Simulation summary

formula, symmetry, theory, result
ordered AgGaTe₁.₅Se₀.₅, "C2, no. 5", r²SCAN+rVV10, m_h* (27° from a*) 0.22 m_e; hole effective mass along [010] 0.58 m_e; m_h* (27° from c) 0.76 m_e
Sr₂CrBr₆, "P2₁/c, no. 14", r²SCAN+U+rVV10, hole effective mass along [010] 5.5 m_e; m* of holes at 19° from the a-axis 14 m_e; m_h* (19° from c*) 38 m_e
Cs₂Li₂FeO₄, "P-1, no. 2", r²SCAN+U, m_h* at 5° from [01−1] 12 m_e; m_h* at 24° from [011] 37 m_e
KLiCrO₄, "Pna2₁, no. 33", DFT (r2SCAN), m_h* along a 4.7 m_e
BaSnOS, "Pbcm, no. 57", r²SCAN+rVV10, hole effective mass along [010] 3.5 m_e; m_h* along a 4.2 m_e; hole effective mass along c 4.5 m_e
BaZnSiO₄, "P6₃, no. 173", DFT (r2SCAN), ab-plane hole mass 19 m_e; hole effective mass along c 4.2 m_e
Ag3AsS3, R3c, DFT (r2SCAN), ab-plane hole mass 0.46 m_e; hole effective mass along c 1.1 m_e
MgMn₂(BO₃)₂, "R3, no. 146", r²SCAN+U, ab-plane hole mass 6.1 m_e; hole effective mass along c 4.5 m_e